hafnon (HfSiO₄), Sn substituting for Hf, best-case growth conditions for incorporation, μ_Sn = -3.41 eV and μ_Hf = -9.45 eV with the elemental standard states as zero; r2SCAN with HSE06 band edges (remark: not checked against measurements); formation energy with Fermi level at valence band top (charge 0): 0.82 eV; formation energy with Fermi level at valence band top (charge -1): 5.95 eV; formation energy with Fermi level at valence band top (charge -2): 11.00 eV; formation energy with Fermi level in mid gap: 0.82 eV
WO3 (P21/c), interstitial Mg, in the growth that favours it most, with chemical potentials relative to the elements of -4.37 eV for Mg; r2SCAN with HSE06 band edges + a hydrogenic model with r2SCAN's band mass (remark: a lower state may be missing; not checked against measurements); formation energy with Fermi level at valence band top (charge +1): -1.56 eV; formation energy with Fermi level at valence band top (charge 0): 1.53 eV
wurtzite GaN, P interstitial, at the chemical-potential limit giving the lowest formation energy, Δμ(P) = -0.78 eV (elemental reference); r2SCAN with HSE06 band edges (remark: a lower state may be missing; an unsure finite-size correction; not checked against measurements); formation energy with Fermi level at valence band top (charge +4): 2.03 eV; formation energy with Fermi level at valence band top (charge +3): 2.74 eV
magnesium oxide MgO (Fm-3m), Ni interstitial, at the chemical-potential limit giving the lowest formation energy, Δμ(Ni) = 0 eV (elemental reference); r2SCAN with HSE06 band edges (remark: a lower state may be missing; not checked against measurements); formation energy with Fermi level at valence band top (charge +2): 1.98 eV; formation energy with Fermi level at valence band top (charge +1): 4.04 eV; formation energy with Fermi level at valence band top (charge 0): 8.08 eV; formation energy with Fermi level in mid gap: 7.31 eV
B4C (Cm), interstitial W, in the growth that favours it most, with chemical potentials relative to the elements of -0.78 eV for W; r2SCAN with HSE06 band edges (remark: a lower state may be missing; an unsure finite-size correction; not checked against measurements); formation energy with Fermi level at valence band top (charge +3): 5.77 eV; formation energy with Fermi level at valence band top (charge -4): 22.52 eV
wurtzite ZnO (P6₃mc), Cr substituting for Zn, best-case growth conditions for incorporation, μ_Cr = -1.46 eV and μ_Zn = 0 eV with the elemental standard states as zero; r2SCAN with HSE06 band edges (remark: a lower state may be missing; an unsure finite-size correction; not checked against measurements); formation energy with Fermi level at valence band top (charge +4): -1.75 eV
B-Ta₂O₅ (C2/c), Sb substituting for Ta, best-case growth conditions for incorporation, μ_Sb = -2.33 eV and μ_Ta = -8.07 eV with the elemental standard states as zero; r2SCAN with HSE06 band edges (remark: not checked against measurements); formation energy with Fermi level at valence band top (charge +2): -0.61 eV; formation energy with Fermi level at valence band top (charge 0): -0.02 eV; formation energy with Fermi level at valence band top (charge -1): 4.18 eV; formation energy with Fermi level at valence band top (charge -2): 7.59 eV; formation energy with Fermi level in mid gap: -0.02 eV
bixbyite Dy₂O₃, In substituting for Dy, Wyckoff 8a site with 6 O neighbours, mean distance 2.28 Å, under the most favourable growth conditions, Δμ_In = -2.99 eV and Δμ_Dy = -7.83 eV relative to the elemental phases; r2SCAN with HSE06 band edges (remark: the guest's 4f shell is frozen; not checked against measurements); formation energy with Fermi level at valence band top (charge 0): 0.21 eV; formation energy with Fermi level at valence band top (charge -1): 5.34 eV; formation energy with Fermi level at valence band top (charge -2): 9.76 eV; formation energy with Fermi level in mid gap: 0.21 eV
wurtzite CdSe (P6₃mc), Ni interstitial, at the chemical-potential limit giving the lowest formation energy, Δμ(Ni) = 0 eV (elemental reference); r2SCAN+rVV10 with HSE06 band edges (remark: a lower state may be missing; not checked against measurements); formation energy with Fermi level at valence band top (charge +2): 0.25 eV; formation energy with Fermi level at valence band top (charge +1): 0.44 eV; formation energy with Fermi level at valence band top (charge 0): 1.98 eV; formation energy with Fermi level in mid gap: 1.24 eV
C (Fd-3m), Ge on C's site, in the growth that favours it most, with chemical potentials relative to the elements of 0 eV for Ge and 0.12 eV for C; r2SCAN with HSE06 band edges (remark: not converged with the cell's size; not checked against measurements); formation energy with Fermi level at valence band top (charge 0): 6.94 eV; formation energy with Fermi level in mid gap: 6.94 eV
zinc-blende InP (F-43m), Pd substituting for In, best-case growth conditions for incorporation, μ_Pd = -0.83 eV and μ_In = -0.38 eV with the elemental standard states as zero; r2SCAN+rVV10 with HSE06 band edges (remark: not checked against measurements); formation energy with Fermi level at valence band top (charge +1): 2.26 eV; formation energy with Fermi level at valence band top (charge 0): 2.60 eV; formation energy with Fermi level at valence band top (charge -1): 3.32 eV; formation energy with Fermi level at valence band top (charge -2): 4.60 eV; formation energy with Fermi level at valence band top (charge -3): 6.49 eV; formation energy with Fermi level in mid gap: 2.60 eV
ZrO2 (P42/nmc), Na on Zr's site, in the growth that favours it most, with chemical potentials relative to the elements of -2.3 eV for Na and -8.96 eV for Zr; r2SCAN with HSE06 band edges (remark: not checked against measurements); formation energy with Fermi level at valence band top (charge +3): 1.34 eV; formation energy with Fermi level at valence band top (charge 0): 4.97 eV; formation energy with Fermi level at valence band top (charge -1): 5.94 eV; formation energy with Fermi level at valence band top (charge -3): 8.95 eV; formation energy with Fermi level in mid gap: 0.39 eV
bixbyite Y₂O₃, S substituting for O, best-case growth conditions for incorporation, μ_S = -4.68 eV and μ_O = -6.46 eV with the elemental standard states as zero; r2SCAN with HSE06 band edges (remark: an unsure finite-size correction; not checked against measurements); formation energy with Fermi level at valence band top (charge +6): -4.80 eV; formation energy with Fermi level at valence band top (charge +5): -3.13 eV; formation energy with Fermi level at valence band top (charge +4): -3.06 eV; formation energy with Fermi level at valence band top (charge +3): -1.47 eV
tetragonal PbTiO3 (P4mm), As on Ti's site, in the growth that favours it most, with chemical potentials relative to the elements of -0.43 eV for As and -6.09 eV for Ti; r2SCAN with HSE06 band edges (remark: not checked against measurements); formation energy with Fermi level at valence band top (charge +1): -0.43 eV; formation energy with Fermi level at valence band top (charge 0): 1.76 eV; formation energy with Fermi level at valence band top (charge -1): 3.34 eV; formation energy with Fermi level in mid gap: 1.10 eV
GeSi3 (P-4m2), interstitial Al, an ordered alloy, in the growth that favours it most, with chemical potentials relative to the elements of 0 eV for Al; r2SCAN with HSE06 band edges + a hydrogenic model with r2SCAN's band mass (remark: a lower state may be missing; not checked against measurements); formation energy with Fermi level at valence band top (charge 0): 3.14 eV
rutile GeO₂ (P4₂/mnm), W interstitial, at the chemical-potential limit giving the lowest formation energy, Δμ(W) = -1.15 eV (elemental reference); r2SCAN with HSE06 band edges (remark: a lower state may be missing; an unsure finite-size correction; not checked against measurements); formation energy with Fermi level at valence band top (charge +3): -0.71 eV
zinc-blende GaAs (F-43m), Pd substituting for Ga, chemical potentials referenced to the elemental phases; HSE06 hybrid DFT (remark: a hybrid suits this metal reservoir poorly; not checked against measurements); formation energy with Fermi level at valence band top (charge +1): 1.54 eV; formation energy with Fermi level at valence band top (charge -2): 3.52 eV
α-Ga₂O₃, N interstitial, at the chemical-potential limit giving the lowest formation energy, Δμ(N) = -1.03 eV (elemental reference); r2SCAN with HSE06 band edges (remark: a lower state may be missing; an unsure finite-size correction; not checked against measurements); formation energy with Fermi level at valence band top (charge +5): -2.44 eV; formation energy with Fermi level at valence band top (charge +4): -1.10 eV; formation energy with Fermi level at valence band top (charge +3): 0.10 eV
3R-MoS₂ (R3m), Zn interstitial, at the chemical-potential limit giving the lowest formation energy, Δμ(Zn) = -0.46 eV (elemental reference); r2SCAN+rVV10 with HSE06 band edges (remark: a lower state may be missing; not checked against measurements); formation energy with Fermi level at valence band top (charge +2): 0.55 eV; formation energy with Fermi level at valence band top (charge +1): 1.25 eV; formation energy with Fermi level at valence band top (charge 0): 2.26 eV; formation energy with Fermi level in mid gap: 1.96 eV
4H-SiC, Rh substituting for Si, Wyckoff 2b site with 4 C neighbours, mean distance 1.89 Å, under the most favourable growth conditions, Δμ_Rh = -1.1 eV and Δμ_Si = -0.59 eV relative to the elemental phases; r2SCAN with HSE06 band edges (remark: not checked against measurements); formation energy with Fermi level at valence band top (charge +1): 3.25 eV; formation energy with Fermi level at valence band top (charge 0): 5.00 eV; formation energy with Fermi level at valence band top (charge -1): 7.32 eV; formation energy with Fermi level at valence band top (charge -2): 10.13 eV; formation energy with Fermi level in mid gap: 4.81 eV
FeSi-type RuSi (P213), F on Si's site, in the growth that favours it most, with chemical potentials relative to the elements of -3.91 eV for F and -1.32 eV for Si; r2SCAN with HSE06 band edges (remark: an unsure finite-size correction; not checked against measurements); formation energy with Fermi level at valence band top (charge +1): 3.91 eV; formation energy with Fermi level at valence band top (charge 0): 4.36 eV; formation energy with Fermi level at valence band top (charge -1): 4.82 eV; formation energy with Fermi level in mid gap: 4.28 eV
zinc-blende ZnSe (F-43m), C interstitial, at the chemical-potential limit giving the lowest formation energy, Δμ(C) = 0 eV (elemental reference); r2SCAN with HSE06 band edges (remark: a lower state may be missing; the defect may not keep this charge in a larger cell; not checked against measurements); formation energy with Fermi level at valence band top (charge +3): 4.41 eV
beta-MoSi₂ (P6₂22), Al interstitial, at the chemical-potential limit giving the lowest formation energy, Δμ(Al) = -0.06 eV (elemental reference); r2SCAN with HSE06 band edges (remark: an unsure finite-size correction; a lower state may be missing; the guest may have taken a host atom's site; not checked against measurements); formation energy with Fermi level at valence band top (charge +3): 5.98 eV; formation energy with Fermi level at valence band top (charge +2): 6.18 eV; formation energy with Fermi level at valence band top (charge +1): 6.44 eV; formation energy with Fermi level in mid gap: 6.71 eV
B-Nb2O5 (C2/c), C on O's site, on the 8f site with 2 Nb neighbours at a mean 1.94 Å, in the growth that favours it most, with chemical potentials relative to the elements of 0 eV for C and -3.19 eV for O; r2SCAN with HSE06 band edges (remark: not checked against measurements); formation energy with Fermi level at valence band top (charge +4): -8.23 eV; formation energy with Fermi level at valence band top (charge +3): -4.74 eV; formation energy with Fermi level at valence band top (charge +2): -2.03 eV; formation energy with Fermi level at valence band top (charge +1): 1.04 eV; formation energy with Fermi level at valence band top (charge 0): 4.37 eV; formation energy with Fermi level at valence band top (charge -1): 8.00 eV